Simulation summary

| Formula | Symmetry | System | Theory | ⁶⁷Zn electric quadrupole coupling e²qQ/h [MHz] | Voronoi spin population of the atom [electrons] |
|---|---|---|---|---|---|
| GaInO₄Zn | P2/m | technetium substitutional on gallium, Ga and Zn ordered in rows, charge +1, spin 3/2, about Cs symmetry, nucleus: Zn with 4 O at 1.96 to 2.02 Å, 3.41 Å from the atom with the most spin, mean of 2 alike | r2SCAN on HSE06 geometries | 10.6 | 0.008 |